GGA-PBEsol predicts that AgAlSe₂ (space group P4₂/m) (remark: doubtful: two programs disagree under PBEsol) has an average lattice thermal conductivity at 300 K of 1.276 W m-1 K-1, an in-plane (⊥ c) lattice thermal conductivity at 300 K of 0.584 W m-1 K-1, a lattice thermal conductivity in the c direction at 300 K of 2.659 W m-1 K-1 and an average lattice thermal conductivity of the isotopically pure crystal at 300 K of 1.287 W m-1 K-1.

PET-OMAD-S (machine-learned potential) gives MgCdPbZnSe₄ (space group I4̄) an atomic volume of 28.3 Å³ per atom.

HSE gives Ta₂V₃Ni (space group R3̄m) an atomic volume of 14.2 Å³ per atom.

r²SCAN gives NaGaGeO₄ (space group I4̄) (remark: without LO-TO splitting) a highest-frequency Γ mode without LO–TO splitting of 847 cm⁻¹.

r²SCAN gives CaNiZnSi₂ (space group I4̄m2) a near-Fermi-level density of states (DOS, window half-width ≈ 0.2 eV) of 0.367 states/eV per atom.

r2SCAN+D3(BJ) predicts that Ca4Si2SeS7 (space group Pm) (remark: doubtful: it includes the strain energy of another functional's geometry) has a ΔE_mix vs. Ama2 Ca₂SiS₄ and Ama2 Ca₂SiSe₄ of 13.63 meV/atom.

DSH gives Tl₂HSeBr (space group P2₁/m) a calculated E_g of 2.70 eV.

GGA-PBEsol gives Hf₂ZrCN₂ (space group P3m1) (+1.5% axial strain in the [112̄0] direction) (remark: without LO-TO splitting) a highest-frequency Γ mode without LO–TO splitting of 607 cm⁻¹.

rMS-RPBEl predicts that cubic CaZrF₆ (space group Fm3̄m) (+0.8% (001) biaxial strain) has an atomic volume of 20.8 Å³ per atom.

PET-OMAD-S+D3(BJ) (machine-learned potential) gives ZrOHI (space group R3̄m) (under an applied pressure of 8 GPa) a lowest optical-branch frequency at the BZ center (negative for an imaginary mode) of 72.29 cm⁻¹.

PBEsol+D3(BJ)-ATM gives MgHfIrAl (space group F4̄3m) a compression modulus of 166 GPa.

WC gives RbSnAs (space group R3m) a harmonic mean of the directional hole effective masses of 0.216 m_e.

HSE predicts that Cu₂AgZn (space group P4/mmm) has a lowest optical-branch frequency at the BZ center (negative for an imaginary mode) of 118.4 cm⁻¹.

TASK predicts that RbWF₆ (space group R3̄) (remark: doubtful: the cells may be in different spin or electronic states, so their differences needn't come from the stated change) has a near-Fermi-level density of states (DOS, window half-width ≈ 0.2 eV) of 1.449 states/eV per atom.

GGA-PBEsol predicts that CsRbLi₂Br₄ (space group Amm2) has a direction-averaged optical dielectric constant of 2.845 and a directionally averaged long-wavelength refractive index of 1.687.

SevenNet-l3i5 (machine-learned potential) predicts that Zr₆FeIn₂ (space group P6̄2m) has an atomic volume of 21.7 Å³ per atom.

GFN1-xTB (tight binding) gives GaAlP2 (space group P3m1) (+3.6% shear strain between [1-100] and [0001]) a strain energy of 2.755 meV/atom and a τ_shear of 1.136 GPa.

GGA-PBEsol gives Cd₃HgSSeTe₂ (space group Amm2) a modulus of rigidity (Hill average) of 13.76 GPa, a Young's modulus (Voigt–Reuss–Hill average) of 37.61 GPa, a highest phonon frequency at q = 0 for the cell used in the calculation of 248.6 cm⁻¹, a ΔE_mix vs. Amm2 Hg₄SSeTe₂ and Amm2 Cd₄SSeTe₂ of 6.528 meV/atom, a Hill-averaged Poisson ratio of 0.367 and a polycrystalline longitudinal sound velocity of 3.251 km s⁻¹.

HSE predicts that V₇Cr (space group P4̄m2) has a calculated E_g of 0.00 eV.

WC predicts that antiperovskite Fe₃ZnC has a near-Fermi-level density of states (DOS, window half-width ≈ 0.4 eV) of 0.949 states/eV per atom, a spin polarization ratio near the Fermi energy of -41.59 % and a largest atomic spin magnetic moment of 1.573 μ_B.

M08-HX gives otavite (CdCO₃) (space group R3̄c) (under an applied pressure of 6 GPa) a calculated E_g of 8.40 eV.

PET-MAD-S 1.6 (machine-learned potential) gives Mg₄AlNbO₈ (space group F4̄3m) an atomic volume of 10.4 Å³ per atom.

LDA gives LuInP2O8 (space group I-4m2) a harmonic mean of the directional hole effective masses of 2.783 m_e, a modulus of rigidity (Hill average) of 71.89 GPa, a Young's modulus (Voigt–Reuss–Hill average) of 189.2 GPa, a highest phonon frequency at q = 0 for the cell used in the calculation of 1081 cm⁻¹, a Hill-averaged Poisson ratio of 0.316 and a polycrystalline longitudinal sound velocity of 6.645 km s⁻¹.

PET-OMAD-S+D3(BJ) (machine-learned potential) predicts that chalcopyrite MgSiAs₂ (+1.6% (100) biaxial strain) has an atomic volume of 22.9 Å³ per atom.